TlSe-type thallium indium diselenide, (101) slab, 10.4 Å slab by DFT-PBEsol => calculated bandgap energy 1.2 eV [measured: bulk TlInSe2 (I4/mcm): band gap = 1.1 eV]
BiSb3Te6 (Pm), sheet, 1 layer by DFT (LDA) (remark: doubtful: it includes the strain energy of another functional's geometry) => E_f -0.1 eV/atom
Cs2FI (P4/mbm), (100) surface, 13.1 Å film by DFT-PBEsol => calculated Eg (direct) 2.651 eV
AlAuS3 (Cc), (010) slab, 22.5 Å slab by DFT-PBE (remark: doubtful: it includes the strain energy of another functional's geometry) => surface energy σ 0.3 J/m2
Sn2Pb3S2Se3 (Cm) by DFT-PBEsol => a-axis length 7.288 Å, b lattice parameter 4.219 Å, unit cell dimension c 17.39 Å
NiPdGeSi (P2_1), (001) slab, 5.6 Å slab by DFT (r2SCAN) => work function Φ 4.7 eV
Au6CdZrS6 (R3) by MACE-MPA-0+D3(BJ) (machine-learned potential) => isotropic shear modulus μ (Hill approximation) 13.13 GPa, Hill Young's modulus EH 34.58 GPa, second-order elastic constant C11 46.51 GPa, second-order elastic constant C12 26.25 GPa, second-order elastic constant C13 20.91 GPa, second-order elastic constant C33 54.60 GPa
AlWAs (I4mm), (110) slab, 11.6 Å slab by rSCAN (remark: doubtful: it includes the strain energy of another functional's geometry) => surface energy σ 1.9 J/m2
ordered Cd0.5Mg0.25Zn0.25Te (I-4) by revPBE+D3(BJ) => volume per atom 32 A^3/atom
Al5Ga (C2/m), (100) slab, 12.0 Å slab by DFT-PBEsol (remark: doubtful: the k-mesh, or the interpolation on it, may be too coarse) => surface energy σ 1.0 J/m2
Al8TiTa (P2/m), (110) slab, 10.2 Å slab by DFT (r2SCAN) (remark: doubtful: it includes the strain energy of another functional's geometry) => surface energy σ 1.4 J/m2
NiPtGeSi (Pmn2_1), (100) slab, 7.0 Å slab by PW91 => work function Φ 4.8 eV
ordered InSe0.5S0.5 (P6_3mc), freestanding sheet, N = 2 layers by r2SCAN+D3(BJ) => cleavage energy 0.3 J/m2
zinc-blende aluminum nitride by DFT-PBE => a-axis length 4.403 Å [measured: a = 4.38 Å (zincblende)]
ordered Hf0.8Ti0.2S0.4Se1.6 (P3m1), neutral Ti_Hf defect (site 1 of 4), 45-atom host supercell, chemical potentials taken from the elemental phases by r2SCAN+D3(BJ)-ATM (remark: doubtful: it includes the strain energy of another functional's geometry) => E_f 0.8 eV
β-Sn3N4 (P63/m), C substituting for N (site 1 of 2), 6.25% C by DFT-PBE => total magnetic moment per cell 1 μB, largest local spin magnetic moment μ_spin 0.381 μB
Mg3CTe (Pm-3m) by DFT-PBEsol => calculated maximum gap around the Fermi energy 0.730 eV, calculated HOMO-LUMO gap 0.730 eV
ordered TaWGe0.5Si3.5 (Cm) by DFT (r2SCAN) => average DOS within approximately ±0.4 eV of the Fermi level 0.219 states/eV per atom
Al3InN4 (Pm-3m), C substituting for N (next to 6 Al), 12.5% C by revPBE (remark: doubtful: the moment doesn't fit the electron count, so bands are partly filled on this k-mesh) => total magnetic moment per cell 0.727 μB, largest local spin magnetic moment μ_spin 0.083 μB
vacancy-ordered double perovskite Rb2PdCl6 (Fm-3m), (111) surface, 17.1 Å film by PET-OMAD-S (machine-learned potential) => surface energy σ 0.1 J/m2
WHf3O8 (P1) by CHGNet 0.3.0 (machine-learned potential) => Debye temperature from elastic constants 339.4 K
zinc-blende gallium nitride (F-43m), C_N defect, sublattice concentration 1/16 by DFT-PBE => a-axis length 4.560 Å, average nearest-neighbor distance at the 4-coordinate dopant site 1.970 Å, relative change in volume per atom 0.695 %
AgS (C2/c) by DFT-PBEsol => volume per atom 19 A^3/atom
AlGaNP (P3m1), neutral P_i defect, +0.8% biaxial (0001) strain, 32-atom supercell, elemental reference states by DFT (r2SCAN) => E_f 2.5 eV
MgInAlO4 (Imma), Ge substituting for In, 1 in 4 by DFT (r2SCAN) => a-axis length 5.894 Å, b lattice parameter 6.116 Å, unit cell dimension c 8.518 Å, average nearest-neighbor distance at the 6-coordinate dopant site 1.940 Å, relative change in volume per atom -1.479 %
ilmenite-type ZnSnO3 (R-3), Bi substituting for Sn, 1 in 8 by DFT-PBEsol => a-axis length 5.350 Å, unit cell dimension c 14.07 Å, average nearest-neighbor distance at the 6-coordinate dopant site 2.236 Å, relative change in volume per atom 1.557 %
ZnRu2Si (P4/mmm) by PW91 => average DOS within approximately ±0.4 eV of the Fermi level 0.757 states/eV per atom
HfZrCN (P21/m), (010) surface, 4.9 Å film by DFT-PBE (remark: doubtful: it includes the strain energy of another functional's geometry) => surface energy σ 3.3 J/m2
anhydrite (calcium sulfate), (001) slab, 3.5 Å slab by DFT (r2SCAN) => ionization potential (IP) 7.2 eV
Ta2YLaO8 (C2) by DFT-PBE => calculated maximum gap around the Fermi energy 4.090 eV, calculated HOMO-LUMO gap 4.090 eV
Ga5AlN6 (P31m), C substituting for N (site 3 of 3), 5.56% C by mBJ => calculated maximum gap around the Fermi energy 2.689 eV, calculated HOMO-LUMO gap 0.000 eV
ordered AgAl0.5Ga0.5S2 (I-4) by DFT-PBEsol => calculated maximum gap around the Fermi energy 1.304 eV, calculated HOMO-LUMO gap 1.304 eV